Simulation summary

lithium tetrachloroiodate (P4/n, no. 85) was studied in DFT (r2SCAN), where its ion-clamped dielectric constant equals 3.70.